BaIrGa6 (#123), K replacing Ba, on 1 of 4 sublattice sites / PBEsol / density of states within about 0.4 eV of the Fermi level 0.390 states/eV per atom
ordered La4Si0.5Ge2.5 (#82), neutral La interstitial, supercell size: 28 atoms, reference: pure elements / r2SCAN / formation energy 2.07 eV
Fr2NiCl6 (#225), (110) facet, t_film = 7.3 Å / EV93 / ionization potential 6.34 eV
LaAgSeTe (#14), Co replacing Ag, 25% Co doping / PBEsol / net spin moment of the cell 2 μB / largest spin moment on one atom 1.613 μB
ilmenite-type NiTiO3, Ba replacing Ti, on 1 of 8 sublattice sites / PBEsol (remark: not the ground state) / theoretical gap between filled and empty levels 0.000 eV
Pd8AuSn6 (#148), (11-20) facet, t_film = 7.8 Å / PBEsol / density of states within about 0.2 eV of the Fermi level 0.522 states/eV per atom
In3AlN3As (Pm), C substituting for As, 1 in 4 / r2SCAN (remark: doubtful: the cells may differ in a second way, such as a distortion that only some of them made, so their differences needn't come from the stated change) / lattice constant a 5.774 Å / lattice constant b 3.472 Å / lattice constant c 6.390 Å / mean distance from the doped site to its 4 nearest neighbours 2.144 Å / change in volume per atom -8.732 %
Pd4Au3Al (#139), (100) facet, t_film = 4.1 Å / r²SCAN+D3(BJ) (remark: doubtful: it includes the strain energy of another functional's geometry) / surface energy 1.74 J/m2
ordered Ga0.5Al1.5NP (#8), (010) facet, t_film = 5.2 Å / LDA / electron affinity 4.14 eV
KNaPH (#156), (11-20) facet, t_film = 14.9 Å / r²SCAN+D3(BJ)-ATM / theoretical smallest direct gap 1.458 eV
Cu5Al (#189), (10-10) facet, t_film = 15.3 Å / PBEsol / density of states within about 0.2 eV of the Fermi level 0.353 states/eV per atom
IrPd2Sn4 (R-3m), (11-20) surface, 10.5 Å film / PBEsol / work function 4.62 eV
Co2Al3 (#139), (001) facet, t_film = 14.1 Å / HSE06 / work function 3.75 eV
Ta2VO6 (#136), Au replacing Ta, on 1 of 8 sublattice sites / HSE06 (remark: not the ground state; doubtful: the cell isn't fully relaxed) / theoretical widest gap near the Fermi level 1.384 eV / theoretical gap between filled and empty levels 1.384 eV / net spin moment of the cell 8 μB / largest spin moment on one atom 1.659 μB
Sn8Se7S (P1) / PET-OMAD-S (machine-learned potential) (remark: doubtful: it includes the strain energy of another functional's geometry) / energy of mixing from SnS and SnSe in the Cmc21 structure 2.018 meV/atom
CaB2SiO6 (#148), S replacing O, 16.7% S doping / GW (G₀W₀@HSE06) / theoretical widest gap near the Fermi level 6.763 eV / theoretical gap between filled and empty levels 6.763 eV
RhPt2Cu5 (#139) / r2SCAN / lattice constant a 5.381 Å / lattice constant c 7.099 Å / density 13.10 g/cm³ / mean distance to the nearest neighbour 2.602 Å / mean distance from Cu to its 12 nearest neighbours 2.631 Å
Cd6ZnS2Se5 (#160), neutral vacancy on the Cd sublattice (site 1 of 6), calculated in a cell of 42 atoms / r2SCAN (remark: doubtful: the moment doesn't fit the electron count, so bands are partly filled on this k-mesh) / net spin moment of the cell 0.780 μB / largest spin moment on one atom 0.124 μB
SnPO3F (#14), two-dimensional (2D) nanosheet, 1 layer thick / HSE06 / ionization potential 7.34 eV
MgNi2Ga (#123), (110) facet, t_film = 6.2 Å / PBEsol (remark: doubtful) / density of states within about 0.2 eV of the Fermi level 0.737 states/eV per atom
ordered Mg0.75Zn0.25Se (#215) / r2SCAN / lattice constant a 5.878 Å
BaPd2Ga (#59), neutral vacancy on the Pd sublattice, supercell size: 32 atoms, reference: pure elements / PET-OMat-S (machine-learned potential) / formation energy 1.22 eV
ScPt2Si (#63), (110) facet, t_film = 6.9 Å / LDA / density of states within about 0.2 eV of the Fermi level 0.602 states/eV per atom
TiMo3Te8 (#25), neutral antisite Ti on the Mo sublattice (site 2 of 3), calculated in a cell of 24 atoms / HISS / density of states within about 0.4 eV of the Fermi level 0.434 states/eV per atom